Computed values

* oxygen vacancy with incorporated hydrogen near the interface between amorphous Al₂O₃ and the amorphous InGaZnO₄ beneath it, in the amorphous InGaZnO₄, 6.6 Å away from interface 2: HISS (remark: one site in one model; a metastable level in HSE06; the passivant doesn't stay bonded at the defect; includes a wider rearrangement of the stack; the same calculation in HSE06 missed its lab check) transition level above valence band of amorphous InGaZnO4 (+2/+1) 2.09 eV
* V_O–H complex near the a-SiO₂/a-InGaZnO₄ interface, model 2, in the amorphous SiO₂, 1.7 Å away from interface 1: DFT-HSE06 (remark: one site in one model; a metastable level; the passivant doesn't stay bonded at the defect; a nearby site is lower; a lower state of another sort isn't counted; includes a wider rearrangement of the stack; this method missed its lab check) transition level above valence band of amorphous InGaZnO4 (+2/+1) 2.27 eV